Task: estimate the transition-state theory on optB88-vdW//r2SCAN+rVV10 (no better than guessing on published processes) result for the initial uptake of MoOCl4 after the inhibitor butanal (100 Pa; a full layer wherever it stays) on bare Mo(110) versus amorphous SiO2 with 4.1 OH per nm² (precursor at 10 Pa) (remark: r2SCAN+rVV10 missed its lab check on sticking probabilities; first steps on ideal surfaces, not a film's selectivity; one patch of a glass that a learned potential made; the limits are for a further step that takes 1 s or no time; the slab has a lower form; this approach missed its lab check on selectivity; uptake on Mo(110) is rough).
Answer: lower limit of log10 of the uptake rate on Mo(110) over that on SiO2 (400 °C) -5.8, lower limit of log10 of the uptake rate on Mo(110) over that on SiO2 (550 °C) -6.2, upper limit of log10 of the uptake rate on Mo(110) over that on SiO2 (400 °C) 1.9 and upper limit of log10 of the uptake rate on Mo(110) over that on SiO2 (550 °C) -3.7